Calculated properties

When heavily rhenium-doped ZnO (P63mc, 2.78% of the zinc replaced, 1.2×10²¹ dopant atoms/cm³) (dopants neutral and periodically arranged, cell fixed at undoped r2SCAN, Wyckoff site symmetry 1, no SOC) is calculated with TASK on r2SCAN geometries (remark: not checked against measurements; another form is close in energy, and other methods may prefer it), the theoretical mean energy of the second-lowest majority-spin impurity band in the gap (above the valence band edge) is 0.94 eV, the theoretical bottom of the second-lowest majority-spin impurity band in the gap (above the valence band edge) is 0.78 eV, the theoretical top of the second-lowest majority-spin impurity band in the gap (above the valence band edge) is 0.98 eV, the filling of the second-lowest majority-spin impurity band in the gap is 100 %, the share on Re of the second-lowest majority-spin impurity band in the gap is 39 % and the share on Re's neighbors of the second-lowest majority-spin impurity band in the gap is 22 %.
When heavily selenium-doped AlN (P63mc, 6.25% of the nitrogen replaced, 3.0×10²¹ dopant atoms/cm³) (periodic dopants in the neutral charge state, lattice vectors of the r2SCAN-relaxed undoped host, spin-orbit effects omitted) is calculated with r2SCAN (remark: not checked against measurements; the structure may be peculiar to so small a cell), the theoretical mean energy of the second-lowest majority-spin impurity band in the gap (above the valence band edge) is 2.91 eV, the theoretical bottom of the second-lowest majority-spin impurity band in the gap (above the valence band edge) is 2.37 eV, the theoretical top of the second-lowest majority-spin impurity band in the gap (above the valence band edge) is 3.16 eV, the filling of the second-lowest majority-spin impurity band in the gap is 100 %, the share on Se of the second-lowest majority-spin impurity band in the gap is 1 % and the share on Se's neighbors of the second-lowest majority-spin impurity band in the gap is 38 %.